cubic In3AlSb4 (space group P-43m, No. 215) / DFT (r2SCAN) / temperature derivative of the valence band maximum energy at 300 K without thermal expansion: 0.14 meV/K / shift of the valence band top due to zero-point vibrations in a fixed cell: 14 meV / VBM renormalization at 300 K without thermal expansion: 47 meV
Li2HfF6 (space group P-31m) / DFT (r2SCAN) / fixed-lattice dE_CBM/dT at 300 K: -0.82 meV/K / zero-point renormalization of the conduction band minimum at fixed lattice parameters: -709 meV / conduction band edge shift at 300 K (fixed lattice): -822 meV
zincblende magnesium telluride / DFT (r2SCAN) / temperature derivative of the valence band maximum energy at 300 K without thermal expansion: 0.48 meV/K / shift of the valence band top due to zero-point vibrations in a fixed cell: 70 meV / VBM renormalization at 300 K without thermal expansion: 180 meV
tetragonal MgZnSe2 (space group P-4m2, No. 115) / DFT (r2SCAN) / fixed-lattice dE_CBM/dT at 300 K: -0.26 meV/K / zero-point renormalization of the conduction band minimum at fixed lattice parameters: -37 meV / conduction band edge shift at 300 K (fixed lattice): -94 meV
monoclinic Na3GaS3 (space group P21/c, No. 14) / DFT (r2SCAN) / fixed-lattice dE_CBM/dT at 300 K: -0.53 meV/K / zero-point renormalization of the conduction band minimum at fixed lattice parameters: -110 meV / conduction band edge shift at 300 K (fixed lattice): -220 meV
orthorhombic yttrium orthoaluminate (YAlO3) (space group Pnma, No. 62) / DFT (r2SCAN) / fixed-lattice dE_CBM/dT at 300 K: -0.41 meV/K / zero-point renormalization of the conduction band minimum at fixed lattice parameters: -307 meV / conduction band edge shift at 300 K (fixed lattice): -372 meV
beta-barium orthotitanate / DFT (r2SCAN) / temperature derivative of the valence band maximum energy at 300 K without thermal expansion: 0.64 meV/K / shift of the valence band top due to zero-point vibrations in a fixed cell: 278 meV / VBM renormalization at 300 K without thermal expansion: 399 meV
Na2PdC2 (space group P-3m1) / DFT (r2SCAN) / fixed-lattice dE_CBM/dT at 300 K: 0.00 meV/K / zero-point renormalization of the conduction band minimum at fixed lattice parameters: -19 meV / conduction band edge shift at 300 K (fixed lattice): -18 meV
cubic Cd3ZnSe4 (space group P-43m, No. 215) / DFT (r2SCAN) / temperature derivative of the valence band maximum energy at 300 K without thermal expansion: 0.17 meV/K / shift of the valence band top due to zero-point vibrations in a fixed cell: 33 meV / VBM renormalization at 300 K without thermal expansion: 70 meV
cubic Zn4SeS3 (space group P-43m, No. 215) / DFT (r2SCAN) / fixed-lattice dE_CBM/dT at 300 K: -0.22 meV/K / zero-point renormalization of the conduction band minimum at fixed lattice parameters: -44 meV / conduction band edge shift at 300 K (fixed lattice): -90 meV
stannite CZGS / DFT (r2SCAN) / fixed-lattice dE_CBM/dT at 300 K: -0.20 meV/K / zero-point renormalization of the conduction band minimum at fixed lattice parameters: -46 meV / conduction band edge shift at 300 K (fixed lattice): -82 meV
IrN2 (space group P21/c) / DFT (r2SCAN) / fixed-lattice dE_CBM/dT at 300 K: -0.11 meV/K / zero-point renormalization of the conduction band minimum at fixed lattice parameters: -23 meV / conduction band edge shift at 300 K (fixed lattice): -46 meV
cubic tin(IV) sulfide (SnS2) (space group Fd-3m, No. 227) / DFT (r2SCAN) / fixed-lattice dE_CBM/dT at 300 K: -0.17 meV/K / zero-point renormalization of the conduction band minimum at fixed lattice parameters: -51 meV / conduction band edge shift at 300 K (fixed lattice): -81 meV
stannite-type Cu2HgGeS4 / DFT (r2SCAN) / fixed-lattice dE_CBM/dT at 300 K: -0.03 meV/K / zero-point renormalization of the conduction band minimum at fixed lattice parameters: -21 meV / conduction band edge shift at 300 K (fixed lattice): -22 meV
monoclinic Sb2AsS2 (space group C2/m, No. 12) / DFT (r2SCAN) / fixed-lattice dE_CBM/dT at 300 K: -0.27 meV/K / zero-point renormalization of the conduction band minimum at fixed lattice parameters: -37 meV / conduction band edge shift at 300 K (fixed lattice): -101 meV
cubic Ga4As3P (space group P-43m, No. 215) / DFT (r2SCAN) / fixed-lattice dE_CBM/dT at 300 K: -0.14 meV/K / zero-point renormalization of the conduction band minimum at fixed lattice parameters: -18 meV / conduction band edge shift at 300 K (fixed lattice): -50 meV
AlN (space group F-43m) / DFT (r2SCAN) / fixed-lattice dE_CBM/dT at 300 K: -0.10 meV/K / zero-point renormalization of the conduction band minimum at fixed lattice parameters: -116 meV / conduction band edge shift at 300 K (fixed lattice): -129 meV
monoclinic Ba2MgB2S6 (space group C2/m, No. 12) / DFT (r2SCAN) / temperature derivative of the valence band maximum energy at 300 K without thermal expansion: 0.28 meV/K / shift of the valence band top due to zero-point vibrations in a fixed cell: 111 meV / VBM renormalization at 300 K without thermal expansion: 164 meV
monoclinic IrSiS (space group P21/c, No. 14) / DFT (r2SCAN) / temperature derivative of the valence band maximum energy at 300 K without thermal expansion: 0.15 meV/K / shift of the valence band top due to zero-point vibrations in a fixed cell: 40 meV / VBM renormalization at 300 K without thermal expansion: 65 meV
cubic Cd3ZnTe4 (space group P-43m, No. 215) / DFT (r2SCAN) / temperature derivative of the valence band maximum energy at 300 K without thermal expansion: 0.15 meV/K / shift of the valence band top due to zero-point vibrations in a fixed cell: 21 meV / VBM renormalization at 300 K without thermal expansion: 55 meV
CuMg2InS4 (space group I-42m) / DFT (r2SCAN) / fixed-lattice dE_CBM/dT at 300 K: -0.29 meV/K / zero-point renormalization of the conduction band minimum at fixed lattice parameters: -55 meV / conduction band edge shift at 300 K (fixed lattice): -114 meV
rhombohedral NaSmTe2 (space group R-3m, No. 166) / DFT (r2SCAN) / fixed-lattice dE_CBM/dT at 300 K: -0.13 meV/K / zero-point renormalization of the conduction band minimum at fixed lattice parameters: -34 meV / conduction band edge shift at 300 K (fixed lattice): -60 meV
rhombohedral Li7TaO6 (space group R3, No. 146) / DFT (r2SCAN) / fixed-lattice dE_CBM/dT at 300 K: -0.31 meV/K / zero-point renormalization of the conduction band minimum at fixed lattice parameters: -497 meV / conduction band edge shift at 300 K (fixed lattice): -541 meV
CuCd2GaSe4 (space group I-42m) / DFT (r2SCAN) / temperature derivative of the valence band maximum energy at 300 K without thermal expansion: 0.04 meV/K / shift of the valence band top due to zero-point vibrations in a fixed cell: 19 meV / VBM renormalization at 300 K without thermal expansion: 26 meV
monoclinic Ba2ZnO3 (space group C2/c, No. 15) / DFT (r2SCAN) / fixed-lattice dE_CBM/dT at 300 K: -0.40 meV/K / zero-point renormalization of the conduction band minimum at fixed lattice parameters: -148 meV / conduction band edge shift at 300 K (fixed lattice): -218 meV
CsSm2CuSe4 (space group Cmcm) / DFT (r2SCAN) / fixed-lattice dE_CBM/dT at 300 K: -0.15 meV/K / zero-point renormalization of the conduction band minimum at fixed lattice parameters: -46 meV / conduction band edge shift at 300 K (fixed lattice): -77 meV
monoclinic In3AlN4 (space group Cm, No. 8) / DFT (r2SCAN) / temperature derivative of the valence band maximum energy at 300 K without thermal expansion: 0.15 meV/K / shift of the valence band top due to zero-point vibrations in a fixed cell: 80 meV / VBM renormalization at 300 K without thermal expansion: 108 meV
monoclinic Ag2ZnSiS4 (space group Pc, No. 7) / DFT (r2SCAN) / fixed-lattice dE_CBM/dT at 300 K: -0.18 meV/K / zero-point renormalization of the conduction band minimum at fixed lattice parameters: -49 meV / conduction band edge shift at 300 K (fixed lattice): -84 meV
double perovskite La2ZnPtO6 / DFT (r2SCAN) / temperature derivative of the valence band maximum energy at 300 K without thermal expansion: 0.21 meV/K / shift of the valence band top due to zero-point vibrations in a fixed cell: 157 meV / VBM renormalization at 300 K without thermal expansion: 188 meV
wakefieldite (yttrium orthovanadate) / DFT (r2SCAN) / temperature derivative of the valence band maximum energy at 300 K without thermal expansion: 0.43 meV/K / shift of the valence band top due to zero-point vibrations in a fixed cell: 300 meV / VBM renormalization at 300 K without thermal expansion: 375 meV
wurtzite-derived cadmium germanium nitride / DFT (r2SCAN) / fixed-lattice dE_CBM/dT at 300 K: -0.10 meV/K / zero-point renormalization of the conduction band minimum at fixed lattice parameters: -56 meV / conduction band edge shift at 300 K (fixed lattice): -71 meV
chalcopyrite zinc tin arsenide / DFT (r2SCAN) / temperature derivative of the valence band maximum energy at 300 K without thermal expansion: 0.10 meV/K / shift of the valence band top due to zero-point vibrations in a fixed cell: 12 meV / VBM renormalization at 300 K without thermal expansion: 33 meV